We ran r2SCAN on FeNi₃B₄ in Cm and found that its net magnetic moment is 0.17 μB per atom. When GeSi₃O₈ in P3 is calculated with WC, the theoretical band gap is 4.78 eV. We ran PBEsol on Zn₂InAlO₅ in P6₃/mmc (biaxial ε∥ = +1%, (0001) plane) and found that its energy relative to the unstrained cell is 1.851 meV/atom and its mean in-plane stress, positive in tension is 2.630 GPa. We ran PBEsol on Mg₂Cd₄Se₃Te₃ in P3m1 and found that its mean electron effective mass is 0.09 electron masses. When GeSi₃ in Cmcm (+3% uniaxial deformation along [001]) is calculated with GFN1-xTB (tight binding), the energy relative to the unstrained cell is 6.847 meV/atom and the uniaxial stress, positive in tension is 3.174 GPa. When Na3CoB3O7 in P-1 is calculated with r2SCAN, the net magnetic moment is 0.21 μB per atom. We ran PW91 on Ni₃Ga₂Sn₂ in Cm (+1% uniaxial deformation along [100]) and found that its density of states within about 0.2 eV of the Fermi level is 0.479 states/eV per atom. When Cr₂IrC₂ in Immm is calculated with PBE, the formation energy is 0.20 eV per atom. We ran HSEsol on a sheet of WTe2 (+3% biaxial strain in its plane) and found that its ionization potential is 5.17 eV. We ran PET-MAD-S 1.6 (machine-learned potential) on Sr2HfTiO6 in P4/mmm (-1.6% biaxial strain in the (001) plane) and found that its volume is 12.6 Å³ per atom. We ran GW (G0W0 from PBE) on ScBN2 in P3m1 and found that its theoretical band gap is 3.19 eV. When HfZrMoN3 in P3m1 (+1.2% biaxial strain in the (0001) plane) is calculated with MACE-MPA-0 (machine-learned potential), the energy relative to the unstrained cell is 4.627 meV/atom and the mean in-plane stress, positive in tension is 5.404 GPa.